First-principles data

Compound; Space group; System; Functional; Remark; Result
Cd5S2SeTe2; Cm; I atom occupying a S lattice site (I_{S}) (site 2 of 2), 1 out of 6; DFT (LDA); doubtful: it includes the strain energy of another functional's geometry; substitutional energy 0.70 eV
TiCrC2; R-3m; -; DFT-PBEsol; -; "density of states within about 0.2 eV of the Fermi energy 0.479 states/eV per atom; mean carrier speed at the Fermi energy 2.882 10⁵ m/s"
In3GaSe3S; P3m1; neutral vacancy on the Se sublattice (V_{Se}) (site 2 of 3), 32-atom supercell; hybrid DFT (HSE06); doubtful; computed largest eigenvalue gap in the neighborhood of the Fermi level 0.431 eV
HfZrTiN3; Imm2; -; DFT (r2SCAN); -; computed band gap 0.00 eV
SrPb2Al3Ge3H3; R3; -; DFT-PBEsol; -; heat of formation -0.08 eV per atom
CdF2; -; (111) thin film, slab thickness of about 10 Å; HSE06@PBE; -; E_vac − E_CBM 4.85 eV
GeSb2S4; -; neutral vacancy on the Ge sublattice (V_{Ge}) in a sheet, 28-atom supercell; DFT (LDA); doubtful; ionization potential 6.08 eV
SrAl4; I4/mmm; -; DFT-PBEsol; -; density of states within about 0.4 eV of the Fermi energy 0.293 states/eV per atom
NiSi3P4; Fmm2; neutral P-on-Ni antisite (P_{Ni}), biaxial ε∥ = +0.75% on (110), 32 atoms/cell; DFT-PBEsol; -; "mean outward NN displacement Δr around the defect 0.191 Å; maximum host-atom displacement 0.955 Å"
Fe2CoNi3; C2; -; DFT-PBE; -; net magnetic moment μ 1.46 Bohr magnetons per atom
NaCrSe2; R-3m; Mg substituting for Cr, 25% Mg; DFT-PBEsol; doubtful: the moment doesn't fit the electron count, so bands are partly filled on this k-mesh; "total magnetic moment per cell 8.249 Bohr magnetons; maximum local spin moment 2.866 Bohr magnetons"
W2SSe3; P3m1; neutral Se-on-S antisite (Se_{S}), 24-atom supercell; DFT (LDA); -; "computed largest eigenvalue gap in the neighborhood of the Fermi level 0.767 eV; computed electronic gap between occupied and empty levels 0.767 eV"
TiNbO4; Cmmm; (100) surface, 9.9 Å film; DFT-PBEsol; -; work function φ 4.78 eV
SrTiO3; P63/mmc; neutral Sr vacancy (9-fold site), 30-atom cell, from the pure elements; DFT (r2SCAN); doubtful: it includes the strain energy of another functional's geometry; ΔEf 9.82 eV
CdHgSSe; P3m1; -; Stillinger-Weber (force field); -; volume per atom 26.4 Å3/atom
WC-type MoN; P-6m2; (11-20) surface, 8.6 Å film; DFT (r2SCAN); doubtful: it includes the strain energy of another functional's geometry; surface energy 2.02 J/m²
KHg2; Imma; (110) surface, 9.0 Å film; DFT-PBE; -; surface energy 0.20 J/m²
KSn2AsBr2(11-20) surface; P-6m2; film thickness 4.2 Å; MACE-MPA-0 (machine-learned potential); -; surface energy 0.18 J/m²
In3AlB2N6; P31m; -; TPSS; -; me* 0.13 m_e
In4AlGaP4As2; P2; S atom occupying an As lattice site (S_{As}), 1 out of 4; revPBE; doubtful: it includes the strain energy of another functional's geometry; substitutional energy 0.03 eV
MnS; R-3m; P substituting for S, 1 in 14; DFT-PBEsol; -; "a 3.558 Å; cell length c 8.593 Å; average distance from the dopant site to its 6 nearest neighbors 2.389 Å; lattice volume change on a per-atom basis -1.791 %"
diamond cubic Si; Fd-3m; neutral Si interstitial (Si_{i}), 32-atom supercell; DFT-PBEsol; -; maximum host-atom displacement 0.122 Å
PtNiZn2; -; (110) thin film, film thickness ca. 9 Å, Miller indices {101} in the underlying tetragonal lattice, Pd substitution at the outermost Ni positions; DFT-PBEsol; -; "mean distance to the closest neighbouring atom 2.556 Å; thickness d from the bottommost to the topmost atom 6.857 Å; nearest-neighbour separation between a substitutional atom and the host film 2.549 Å"
IrCoCdSi(110) surface; P4mm; film thickness 6.0 Å; DFT (LDA); doubtful; surface energy 2.23 J/m²